First-principles data

r²SCAN+rVV10 gives TaMo2Se6 in C2/m, no. 12 an enthalpy of formation of -0.72 eV/atom.
r²SCAN+rVV10 predicts that C10H8N2O7P2Sn3 in P-1, no. 2 has a 2p orbital population per O atom (occupied states) of 5.0 and a centre of gravity of the occupied O 2p states with respect to the top of the valence band of -4.25 eV.
r2SCAN meta-GGA predicts that Sr2AuGa3Sn4 in P-4m2, no. 115 has a volume of 26.0 Å³ per atom.
r2SCAN meta-GGA predicts that Ba2Ag12In7 in P-6, no. 174 has a Ba 5d partial density of states at the Fermi level per eV per Ba atom of 0.44, an Ag 4d partial density of states at the Fermi level per eV per Ag atom of 0.041, an In 5s partial density of states at the Fermi level per eV per In atom of 0.073 and an In 5p partial density of states at the Fermi level per eV per In atom of 0.44.
r²SCAN+U shifted to the HSE06 gap gives MgCo2V2O8 in Pm, no. 6 a long-wavelength refractive index of 2.10, an electronic part of the relative permittivity (εel) of 4.41, an index of refraction at 589 nm of 2.18, a birefringence Δn at long wavelengths of 0.071, a Δn(589 nm) of 0.085 and an Abbe number of 19.
r2SCAN meta-GGA predicts that ZrGaSi in Cmcm, no. 63 has an elastic stiffness constant C44 of 80.6 GPa, an elastic stiffness constant C55 of 131 GPa and an elastic stiffness constant C66 of 90.7 GPa.
r2SCAN meta-GGA gives Au5AlSn4 in P-1, no. 2 a 5p orbital population per Sn atom (occupied states) of 2.5 and a Sn 5p-band center vs. EF (occupied states) of -3.57 eV.
r2SCAN meta-GGA gives Ti2MoSn in P4/mmm, no. 123 a bulk elastic modulus of 149 GPa.
r²SCAN+rVV10 gives BaS2 in C2/c, no. 15 a 5p orbital population per Ba atom (occupied states) of 6.0, a centre of gravity of the occupied Ba 5p states with respect to the top of the valence band of -12.09 eV, a 3p orbital population per S atom (occupied states) of 4.8 and a centre of gravity of the occupied S 3p states with respect to the top of the valence band of -2.31 eV.
r2SCAN meta-GGA predicts that SrMgPd in Pnma, no. 62 has an electronic DOS at the Fermi energy of 0.40 per eV per atom.
r2SCAN meta-GGA predicts that BaAu2InGe in P4/nmm, no. 129 has a wavelength of the dip in reflectivity of 720 nm and a reflectance R(λ_dip) of 55 %.
r2SCAN meta-GGA predicts that V3Rh3Ir2 in Immm, no. 71 has a NN V–Ir separation of 2.53 Å and a NN V–Rh separation of 2.62 Å.
r2SCAN meta-GGA gives Zr4V3Mn5 in Amm2 a net magnetic moment μ of 0.40 μ_B/atom.
r²SCAN+rVV10 gives Bi3Sb2 in Cm, no. 8 an elastic stiffness constant C46 of -13.7 GPa.
r²SCAN+rVV10 gives CuSbAsTe in R-3m, no. 166 a bulk resistivity times mean free path along the axis where the product is largest of 113 ×10⁻¹⁶ Ω m².
r2SCAN meta-GGA gives Ba2Pt6GaSi in R-3m, no. 166 an interband imaginary permittivity ε″ at 3 eV of 12 and an interband imaginary permittivity ε″ at 5 eV of 5.3.
r2SCAN meta-GGA predicts that Ti3CuN in Cmcm, no. 63 has an EFG Vzz (Cu) of -4.18 ×10²¹ V/m², an EFG asymmetry (Cu) of 0.96, an absolute value of the nuclear quadrupole coupling constant of copper of 22.3 MHz, a Cu NQR frequency ν_NQR (highest line) of 12.7 MHz, an EFG Vzz (N) of 0.26 ×10²¹ V/m² and an EFG asymmetry (N) of 0.84.
r²SCAN+rVV10 gives CsPuCl4 in P21/c, no. 14 a distance to the convex hull of 50 meV per atom, a cohesive energy (E_coh) of 4.05 eV/atom, a mass density of 4.31 g/cm³ and a spin-orbit-corrected formation energy per atom of -2.413 eV/atom.
r²SCAN+rVV10 gives Rb3Sc2UTe6 in C2/m, no. 12 a m*_DOS (electrons) of 0.96 mₑ, a Nc at room temperature of 2.4e+19 per cm³, a gap to the next-higher conduction band in the same spin channel of 0.10 eV, an opposite-spin CB edge relative to the overall CB minimum of 0.13 eV, a hole effective mass mh* of 4.3 mₑ and a mdh* of 4.3 mₑ.
r2SCAN meta-GGA predicts that ScInAl2 in P4/mmm, no. 123 has a color coordinate L* of 85, an a* value of -3, a b* coordinate in CIELAB colour space of 1 and a CIELAB chroma C* of 3.
r2SCAN meta-GGA gives Pd6SnBi in P4/mmm a shear modulus of 46.5 GPa, a Young's modulus E of 127 GPa, a Poisson ratio (ν) of 0.36, a mass density of 12.1 g/cm³, an incompressibility K of 151 GPa and an AU of 0.16.
r2SCAN meta-GGA gives MnFeRh4Ga2 in P4/mmm an elastic stiffness constant C11 of 360 GPa, an elastic stiffness constant C12 of 120 GPa, an elastic stiffness constant C13 of 153 GPa, an elastic stiffness constant C33 of 320 GPa, an elastic stiffness constant C44 of 121 GPa and an elastic stiffness constant C66 of 84.6 GPa.
r2SCAN meta-GGA gives ZrTi2Ni2Pd2As4 in Pm, no. 6 (remark: metallic, and in good metals electrons carry most of the heat) a ratio of bulk modulus to shear modulus of 2.28, a longitudinal speed of sound of 5.41 km/s, a shear wave velocity of 2.85 km/s, a mean sound speed of 3.19 km/s, a Debye temperature (ΘD) of 376 K and a minimal lattice thermal conductivity (k_min) of 0.97 W m⁻¹ K⁻¹.
r2SCAN meta-GGA gives Y3Co2Ge7 in Cmmm, no. 65 an EFG Vzz (Co) of -1.32 ×10²¹ V/m², an EFG asymmetry (Co) of 0.02, an absolute value of the nuclear quadrupole coupling constant of cobalt of 13.5 MHz and a Co NQR frequency ν_NQR (highest line) of 2.88 MHz.